formula	symmetry	theory	remark	result
Mg8Be8PbSn15P32	P1	r²SCANh	-	net magnetization 0.00 Bohr magnetons per atom
Mg12 Ni23 O36 V1	Amm2	r²SCAN+U	-	formation energy -1.87 eV atom⁻¹
B1 Mg3 Pt5(21-30) surface	P63/mcm	r²SCAN	perhaps lowered by a distortion	surface energy γ 1.14 J m-2
Ag1 Cs3 P2 Rb2	P63/mmc	HSE	-	computed energy band gap 0.87 eV
In1 Li1 Se2	P-4m2	r²SCAN+rVV10	-	net magnetization 0.00 Bohr magnetons per atom
Cu2 Pa1 Rb1 S4	C2/m	r²SCAN	-	cell volume per atom 24.3 Å³/atom
SrHg3Ti4O12	Im-3	r²SCAN	-	shear modulus G 89 GPa; Young's modulus of elasticity 233 GPa
F8 Te1 Xe1(11-23) surface	R-3	r²SCAN+rVV10	-	surface energy γ 0.09 J m-2